First-principles data

compound	functional	remark	result
Pm-3m LaMg(110) on I-42d CuBSe2(101)	r2SCAN+rVV10 with HSE06 band edges	this method failed a lab check: a barrier's change between two metals on one substrate	electron barrier 1.15 eV; hole barrier 1.20 eV
Ir(111) on a LaAlO3(11−20) (rhombohedral perovskite structure) substrate	r2SCAN+rVV10 with HSE06 band edges	-	electron barrier 2.09 eV